First-principles data

Task: estimate the r²SCAN ΔSCF result for the aluminum–vacancy complex (AlHf–VO) in ordered Hf0.5Zr0.5O2 (Pc) (polar orthorhombic phase, Hf and Zr in alternate (001) planes, charge +1, on the O site with 2 Hf at 2.04 to 2.13 Å and 1 Zr at 2.17 Å, atom: Zr with 6 O at 2.01 to 2.18 Å, 2.4 Å from the defect) (remark: such values missed their lab check, which had only other elements).
Answer: binding-energy shift of the Zr 3d photoemission peak from its position in the defect-free material 0.19 eV, Zr 3d initial-state CLS vs. defect-free bulk 0.18 eV and final-state term of the Zr 3d CLS (referenced to the defect-free bulk) 0.01 eV

Q: What does HSE06 ΔSCF on r²SCAN geometries give for the oxygen self-interstitial (O(i)) in monoclinic zirconia (charge +2, atom: Zr with 8 O at 2.05 to 2.29 Å, 2.3 Å from the defect) (remark: such values missed their lab check, which had only other elements)?
A: The binding-energy shift of the Zr 3d photoemission peak from its position in the defect-free material is 0.72 eV.

Task: estimate the HSE06 ΔSCF result for a Zr atom (bonded to 6 O at 1.97 to 2.25 Å; 2.4 Å from the defect's centre; 1.1 Å into the orthorhombic Hf0.5Zr0.5O2 from the interface) at an O vacancy (charge +2; 0.3 Å into the orthorhombic Hf0.5Zr0.5O2 from the interface) in a stack of orthorhombic Hf0.5Zr0.5O2(100) film on an amorphous SiO2 substrate (remark: atoms' shifts narrowly missed their lab check; one small model of the interface; the alloy is an ordered stand-in; includes a wider rearrangement of the stack; atoms move off their sites; the defect has rebonded away from its first site).
Answer: Zr 3d CLS vs. the same atom with the defect absent 0.35 eV